wurtzite GaN [No. 186], pair made of boron at the gallium position and manganese at the gallium position (B_{Ga}–Mn_{Ga}), charge 0, C1 symmetry, local vibrational mode: the 4th highest of 9, mostly of atoms other than the defect's B, in a phonon gap / r2SCAN (remark: its lab check passed, but had no case like this) / isotope shift of the harmonic wavenumber (¹⁰B in place of ¹¹B at the defect's B): 0.7 cm-1
rutile GeO₂, pair made of silicon at the germanium position and hydrogen at an interstitial site (Si_{Ge}–Hᵢ), charge +1, Cs symmetry, local vibrational mode: the 2nd highest of 4, a bend or wag of H across its bond to O / r2SCAN / isotope shift of the harmonic wavenumber (D in place of the defect's H): -335.3 cm-1 / harmonic H/D wavenumber ratio (D in place of the defect's H): 1.364
cubic Y2O3 [Ia-3], Al on Y's site next to N on O's site, charge +4, C1 symmetry, local vibrational mode: the 2nd highest of 6, an asymmetric O-N-O stretch / r2SCAN (remark: its lab check passed, but had no case like this) / isotope shift of the harmonic wavenumber (¹⁵N in place of ¹⁴N at the defect's N): -19.3 cm-1